amorphous multicomponent oxide with In, Ga and Zn cations in a mole ratio of 1:3:6, O atom (bonded to 1 Ga and 3 Zn; 2.73 Å from the defect) at an O vacancy (charge +2; the missing O was bonded to 1 Ga and 3 Zn; nearest metals Zn at 1.9 Å, Zn at 2.4 Å, Ga at 2.8 Å, Zn at 3.0 Å and Zn at 3.1 Å); HSE06 on r2SCAN geometries (remark: such values missed their lab check; a learned potential made the glass); ¹⁷O quadrupole coupling constant (C_Q): 4.93 MHz
antipolar o-Hf0.5Zr0.5O2 (Pbca) with 6.25% Gd cation substitution compensated by 1.56% vacancies on the O sublattice, clamped to the polar phase's (001) plane at -1% biaxial strain, in its own lowest orientation, one quasi-random Hf15Zr15Gd2O63 cell; HSE06 on r2SCAN+rVV10 geometries (remark: not checked against measurements); energy above the polar Pca2_1 film: -12.3 meV per formula unit
Si solute at the Σ3 (111)[1-10] STGB in fcc Rh, substituting for Rh 2.2 Å from the boundary plane, one solute atom per 0.75 nm²; r²SCAN (remark: this method missed its lab check); segregation energy ΔE_seg from a bulk Rh substitutional site (negative if bound): -0.07 eV
H_i defect in amorphous In-Ga oxide, cation ratio In:Ga = 1:2, charge -1, as a hydroxyl whose O is bonded to Ga at 2.09 Å, In at 2.22 Å, Ga at 2.30 Å, with the next O 1.93 Å from H; r²SCAN (remark: a learned potential made the glass; this method's wavenumbers just missed their lab check); harmonic vibrational frequency of the O-H stretch: 3509 cm^-1; oxygen–hydrogen bond length: 0.978 Å; net atomic charge of H from Bader analysis: 0.60 e
Heusler InPd2Lu; RPBE + Boltzmann transport with electron-phonon scattering (remark: the same calculation in r2SCAN missed its lab check); ρph(295 K): 15.1 micro-ohm cm; electron mean free path at 295 K, ρλ/ρph: 6.85 nm
amorphous Si3N4 with 4.3 NH2 and 4.3 NH per nm², reaction [C5H9O2]* + Mo(CO)6 → [C5H9O2]Mo(CO)5* + CO at a full inhibitor layer of pivalic acid (bound by tBuCOOH + NH2* → C5H9O2* + NH3; 3.4 per nm²), less one molecule per cell,, 1.16 nm² cell, gas at 10 Pa; transition-state theory on rev-vdW-DF2//r2SCAN+rVV10 (remark: not checked against measurements; its edge-sharing tetrahedra may be unusually reactive; one patch of a glass that a learned potential made; the slab has a lower form; with estimated vibrations); activation energy for reaction out of the adsorbed state from the Arrhenius equation at 250 °C: 1.46 eV; log10 of the forward rate constant from the adsorbed state (s⁻¹) at 250 °C: -1.4; log10 of the reverse rate constant in s⁻¹ at 250 °C: 8.5; log10 of the fraction of impinging molecules that react at 250 °C: -14.0
Si-I, H at an interstitial site (H_i), charge 0, spin 1/2, about D3d symmetry; HSE (remark: this charge is never the stable one; probably depends on the cell's size); net spin magnetization summed over all H sites: 0.07 electrons; net spin magnetization summed over all Si sites: 0.94 electrons
amorphous In-Ga-Zn oxide (In:Ga:Zn = 1:1:4), Zn atom (bonded to 4 O and 1 H; to 4 O without the defect; 1.79 Å from the defect) at an O vacancy holding two H (charge +2; as one H on metal and a hydroxyl; the missing O was bonded to 4 Zn; nearest metals Zn at 2.0 Å, Zn at 2.3 Å, Zn at 2.3 Å, Zn at 2.3 Å and Zn at 3.5 Å); r²SCAN (remark: such values missed their lab check; a learned potential made the glass); ⁶⁷Zn quadrupolar coupling constant C_Q: 14.4 MHz; EFG tensor asymmetry: 0.11